Q: What does r²SCAN give for the (103) surface plane of MoY2Ba3O9 (No. 71)?
A: The specific surface energy is 0.93 J/m2.

Task: estimate the r²SCAN result for the (01-1) surface plane of Ta4IrIn3Bi7TlO28 (No. 1) (remark: may be polar).
Answer: specific surface energy 0.89 J/m2

Q: What does r2SCAN+rVV10 give for the (100) surface of SrHfSiO5 (C2/c)?
A: The specific surface energy is 0.89 J/m2.

Q: What does r²SCAN give for the (101) surface plane of Zn8AgCa7O16 (No. 6) (remark: may be polar)?
A: The specific surface energy is 0.99 J/m2.

Q: What does r²SCAN give for the (100) surface plane of Re2Ti5O14 (No. 14)?
A: The specific surface energy is 1.18 J/m2.

Q: What does r²SCAN give for the (02-21) surface of La3AsS3 (R3c) (remark: may be polar)?
A: The specific surface energy is 0.81 J/m2.

Q: What does r²SCAN give for the (0001) surface of ScTiCu2As3 (R3m)?
A: The specific surface energy is 0.68 J/m2.

Task: estimate the r²SCAN result for the (10-12) surface plane of InSc4N3 (No. 194).
Answer: specific surface energy 1.66 J/m2

Q: What does r2SCAN+rVV10 give for the (211) surface plane of pyrochlore Ta2Sn2O7 (remark: perhaps lowered by a distortion)?
A: The specific surface energy is 0.65 J/m2.

Q: What does r2SCAN+rVV10 give for the (130) surface plane of AuYBaTe3 (No. 63)?
A: The specific surface energy is 0.49 J/m2.

Task: estimate the r²SCAN result for the (011) surface plane of MoRbSbO6 (No. 46).
Answer: specific surface energy 0.68 J/m2

Task: estimate the r²SCAN result for the (120) surface plane of NbKTeO6 (No. 76) (remark: perhaps lowered by a distortion).
Answer: specific surface energy 1.01 J/m2